Computed values

CsPtH₂ (No. 63) by DFT (PBEsol) => bulk modulus 19 GPa
MoPt₂Zn (No. 123) by PET-OMat-S (machine-learned potential) => bulk modulus 205 GPa